Computed values

r²SCAN predicts that a neutral antimony vacancy in half-Heusler LuNiSb [F-43m, No. 216] (24-atom supercell, referenced to the pure elements) (remark: doubtful: it includes the strain energy of another functional's geometry) has a formation energy of 4.7 eV.

DFT-LDA predicts that MnGa2O4 [Fd-3m] has a largest spin moment on one atom of 4.707 μB. When it is measured, the ordered moment is 3.6 μB (cubic, for Mn, 4.2 K).

DFT-LDA predicts that a 2D form of 3R graphite (C) (thickness of 2 layers) has a cleavage energy of 0.1 J/m².

HSE06@PBE gives the (100) face of ordered Ga0.5Al0.5N [Pmn21, No. 31] (slab thickness = 6.3 Å) a calculated band gap of 3.6 eV.

GGA-PBEsol gives the (110) face of zinc-blende GaP [F-43m, No. 216] (slab thickness = 3.9 Å) an ionization energy of 5.6 eV. In the lab, it shows an ionisation energy of 5.98 eV (single crystal, (110) face, 1x1 surface).

GGA-PBE predicts that HfSiSn2O8 [Immm, No. 71] has an electron effective mass of 0.29 electron masses.

GGA-PBEsol predicts that the (101) face of t-ZrO2 (slab thickness = 11.8 Å) has a calculated band gap of 3.6 eV. Measurements on bulk ZrO2 (tetragonal, P42/nmc) find a band gap of 5.8 eV.

rev-vdW-DF2 gives HfTe2 [P-3m1, No. 164] a volume of 31 Å³ per atom.

PET-OMat-S (machine-learned potential) predicts that the (11-20) face of RuNi [R-3m, No. 166] (slab thickness = 9.2 Å) has a surface energy of 2.5 J/m².

GGA-PBE gives NbWGe2Si2 [Amm2] a density of states within about 0.2 eV of the Fermi level of 0.281 states/eV per atom.

GGA-PBE gives the (100) face of Si5CGe4 [Imm2, No. 44] (slab thickness = 3.7 Å) an electron affinity of 4.3 eV.

GGA-PBEsol gives neutral antisite germanium on the silicon sublattice in WGeSi [I4mm, No. 107] (periodic cell with 27 atoms) a density of states within about 0.4 eV of the Fermi level of 0.204 states/eV per atom.

DFT-LDA predicts that a neutral Si vacancy (site 1 of 4) in CoNi3Si8 [C2/m] (36-atom cell, from the pure elements) (remark: doubtful: it includes the strain energy of another functional's geometry) has a formation energy of 1.8 eV.

GGA-PBEsol predicts that the (100) face of O'3-NaNiO2 (slab thickness = 5.0 Å) has a largest spin moment on one atom of 0.617 μB.

GGA-PBEsol predicts that the (010) face of InI [Cmcm, No. 63] (slab thickness = 18.7 Å) has an ionization energy of 4.6 eV.

r2SCAN+D3(BJ) predicts that a sheet of δ-GaSe [P63mc] (2 layers) has a hole mass (harmonic mean over directions) of 2.918 m_e.

HSE03 gives a neutral In vacancy in InAlS3 [P63/mmc] (30-atom cell) a calculated widest gap near the Fermi level of 2.146 eV and a calculated gap between filled and empty levels of 0.000 eV.

r²SCAN gives the (010) face of SnGeSb2Te5 [Cm, No. 8] (slab thickness = 6.2 Å) an electron affinity of 3.7 eV.

WC gives the (010) face of ordered NbAs0.75P0.25 [Cm, No. 8] (slab thickness = 8.5 Å) a calculated band gap of 0.0 eV.

r²SCAN gives the (111) face of 3C-Ag (slab thickness = 7.2 Å) a work function of 4.6 eV. In experiments on it, the work function is 4.6 eV (single crystal, (111) face, UPS secondary electron cutoff).

GGA-PBEsol predicts that cubic SrF2 has a static dielectric constant of 7. In the lab, it shows a static permittivity of 6.3 (fluorite, 200 K).

GGA-PBE gives the (11-20) face of WP [P-6m2, No. 187] (slab thickness = 11.2 Å) a work function of 4.5 eV.

PET-OMAD-S (machine-learned potential) gives YSc2In2N5 [Immm, No. 71] a formation energy of -1.1 eV per atom.

LAK gives ordered AlAs0.25P0.75 [P-43m, No. 215] a formation energy of -0.7 eV per atom.